Simulation summary

[RS-DDH] BClBrI (P21/m), at 2 GPa: theoretical band gap = 5.18 eV
[HSE06 hybrid DFT] tetragonal Mg2ZnN2 (I4/mmm), at 4 gigapascals: theoretical band gap = 1.22 eV
[HISS+SOC] orthorhombic Pb4S3Se (Pmmm): theoretical band gap = 0.28 eV
[HSE06 hybrid DFT] tetragonal La3FeIn (P4mm): theoretical band gap = 0.00 eV
[HSE12s] rhombohedral Pb7S2Se3Te2 (R3m): theoretical band gap = 1.08 eV
[PBE0] orthorhombic Y2ScInN4 (Cmmm), (001) plane strained biaxially by +1.2%: theoretical band gap = 2.54 eV
[HSE06 hybrid DFT] rhombohedral MgZnC2N4 (R-3m), (1,1) superlattice: theoretical band gap = 4.17 eV
[HSE06 hybrid DFT] HfTiS4 (Pmn21): theoretical band gap = 1.20 eV
[r2SCAN meta-GGA] TiCoAgCu (P4mm), at 2 GPa: theoretical band gap = 0.00 eV
[rSCAN] trigonal Al2BP3 (P3m1), uniaxial strain ∥ [0001]: +1%: theoretical band gap = 1.30 eV
[LDA (VWN)] cubic perovskite BaMoO3, (001) plane strained biaxially by +2.4%: theoretical band gap = 0.00 eV
[DFT (PBEsol)] monoclinic silver carbonate (P21/m), at 2.5 gigapascals: theoretical band gap = 0.48 eV; vs expt.: Ag2CO3 (monoclinic, P21/m) at ambient pressure: band gap = 2.5 eV